DFT results

unsupported (001) nanosheet comprising 8 cationic layers of orthorhombic Pca21-HfO2, polar direction [001], H2O taken up on top and bottom (2 each per 26 Å² cell), faces identified by the polarization of the freshly cut slab | r²SCAN on r²SCAN+rVV10 geometries (remark: not checked against measurements; the film left that phase as it relaxed, and what it became depends on the search; sensitive to the arrangement of H) | vacuum-level shift on going from the negatively to the positively polarised face -0.45 eV
unsupported (101) nanosheet comprising 8 cationic layers of orthorhombic Pca21-ZrO2, polar axis along c, 2 H2O adsorbed on each surface per 37 Å² cell | r²SCAN+rVV10 (remark: not checked against measurements; it may have no barrier to the lower form; sensitive to the arrangement of H; only metastable) | vacuum-level shift on going from the negatively to the positively polarised face -1.95 eV | Δ(E_vac − E_VBM) relative to the bare film (bulk VBM, mean of the two faces) -0.84 eV
unsupported (101) nanosheet comprising 8 cationic layers of orthorhombic Pca21-Hf0.5Zr0.5O2, polar axis c, Hf and Zr in alternate planes, at +3% biaxial strain, with 1 × (OH⁻ added on the positive face and H⁺ added on the negative face) per 39 Å² cell | LDA on r²SCAN+rVV10 geometries (remark: not checked against measurements; sensitive to the arrangement of H) | vacuum-level shift on going from the negatively to the positively polarised face 1.42 eV